[r²SCAN and HSE06] Gd3ScO6 (Cmc2_1): low-frequency dielectric constant = 16.9